First-principles data

We ran harmonic transition-state theory on optB88-vdW//rev-vdW-DF2 on cyclo[C(CH2CH)CH(O)CHCHCHCH]_ad + O_ad → cyclo[C(CHCH)CH(O)CHCHCHCH]_ad + OH_ad on the (10-11) surface of Ru (remark: the same calculation in rev-vdW-DF2 missed its lab check on barriers) and found that its log10 of the site-normalized forward rate constant in s⁻¹ at unit coverages, 200 °C is -0.2, its log10 of the site-normalized forward rate constant in s⁻¹ at unit coverages, 300 °C is 2.2, its log10 of the site-normalized forward rate constant in s⁻¹ at unit coverages, 400 °C is 3.9 and its log₁₀(k_−1/s⁻¹), reverse step, per site with θ = 1 for each reacting adsorbate, T = 300 °C is 2.3.
When acetylacetone dissociation (Hacac* → acac* + H*) on Mo(321) (Hacac: acetylacetone (enol), acac: acetylacetonate) is calculated with harmonic transition-state theory on r2SCAN+rVV10//rev-vdW-DF2 (remark: the same calculation in rev-vdW-DF2 missed its lab check on barriers), the log10 of the forward rate constant in s⁻¹ at 200 °C is 8.7, the log10 of the forward rate constant in s⁻¹ at 300 °C is 9.4, the log10 of the forward rate constant in s⁻¹ at 400 °C is 9.9, the log₁₀(k_−1/s⁻¹), reverse step, per site with θ = 1 for each reacting adsorbate, T = 300 °C is -3.3 and the log10 of the fraction of gas-phase collisions with the surface that lead to reaction at 300 °C is 0.0.
We ran harmonic transition-state theory on rev-vdW-DF2 on the reaction Ir(cod)(Cp)* + O* → Ir(cyclo[CCHCHCHCH])(cod)* + OH* on Ir(211) (cod: 1,5-cyclooctadiene) (remark: this method missed its lab check on barriers) and found that its log10 of the site-normalized forward rate constant in s⁻¹ at unit coverages, 200 °C is 0.8, its log10 of the site-normalized forward rate constant in s⁻¹ at unit coverages, 300 °C is 2.9, its log10 of the site-normalized forward rate constant in s⁻¹ at unit coverages, 400 °C is 4.4 and its log₁₀(k_−1/s⁻¹), reverse step, per site with θ = 1 for each reacting adsorbate, T = 300 °C is -23.5.
We ran harmonic transition-state theory on optB88-vdW//rev-vdW-DF2 on AlH2Cl* → AlH2* + Cl* on the Al-terminated Al3Ta(110) surface (remark: the same calculation in rev-vdW-DF2 missed its lab check on barriers) and found that its log10 of the forward rate constant in s⁻¹ at 200 °C is 7.3, its log10 of the forward rate constant in s⁻¹ at 300 °C is 8.3, its log10 of the forward rate constant in s⁻¹ at 400 °C is 9.0, its log₁₀(k_−1/s⁻¹), reverse step, per site with θ = 1 for each reacting adsorbate, T = 300 °C is 12.4 and its log10 of the fraction of gas-phase collisions with the surface that lead to reaction at 300 °C is 0.0.
When the reaction CH2CCH* → CH2* + CHC* on Si-terminated MnP-type RhSi(011) (axes b < a < c) is calculated with harmonic transition-state theory on rev-vdW-DF2 (remark: this method missed its lab check on barriers), the log10 of the forward rate constant in s⁻¹ at 200 °C is -2.6, the log10 of the forward rate constant in s⁻¹ at 300 °C is 0.2, the log10 of the forward rate constant in s⁻¹ at 400 °C is 2.2 and the log₁₀(k_−1/s⁻¹), reverse step, per site with θ = 1 for each reacting adsorbate, T = 300 °C is 5.6.
We ran harmonic transition-state theory on r2SCAN+rVV10//rev-vdW-DF2 on CCHCHCHCO* → CCHCHCHC* + O* on Rh(111) (remark: the same calculation in rev-vdW-DF2 missed its lab check on barriers; the slab's lower magnetic state isn't used) and found that its log10 of the forward rate constant in s⁻¹ at 200 °C is -2.2, its log10 of the forward rate constant in s⁻¹ at 300 °C is 0.6, its log10 of the forward rate constant in s⁻¹ at 400 °C is 2.5 and its log₁₀(k_−1/s⁻¹), reverse step, per site with θ = 1 for each reacting adsorbate, T = 300 °C is -2.8.
We ran harmonic transition-state theory on rev-vdW-DF2 on Ti(CH3CH(CH3)O)4* dissociation to Ti(CH3CH(CH3)O)3* + CH3CH(CH3)O* on the Al termination of Al3Ti(110) (remark: this method missed its lab check on barriers) and found that its log10 of the forward rate constant in s⁻¹ at 200 °C is 5.6, its log10 of the forward rate constant in s⁻¹ at 300 °C is 7.0, its log10 of the forward rate constant in s⁻¹ at 400 °C is 8.0, its log₁₀(k_−1/s⁻¹), reverse step, per site with θ = 1 for each reacting adsorbate, T = 300 °C is 5.6 and its log10 of the fraction of gas-phase collisions with the surface that lead to reaction at 300 °C is 0.0.
We ran harmonic transition-state theory on optB88-vdW//rev-vdW-DF2 on the reaction Ni(tmeda)Cl* + Al(CH3)3Cl* → Ni(tmeda)(CH3)Cl* + Al(CH3)2Cl* on Al/Ni-terminated NiAl(110) (tmeda: tetramethylethylenediamine) (remark: the same calculation in rev-vdW-DF2 missed its lab check on barriers; the barrier may be far too high, as the path may not begin at the reactant's lowest pose; only an estimate, as no saddle converged; further bonds break past the saddle) and found that its log10 of the site-normalized forward rate constant in s⁻¹ at unit coverages, 200 °C is -14.6, its log10 of the site-normalized forward rate constant in s⁻¹ at unit coverages, 300 °C is -9.7 and its log10 of the site-normalized forward rate constant in s⁻¹ at unit coverages, 400 °C is -6.3.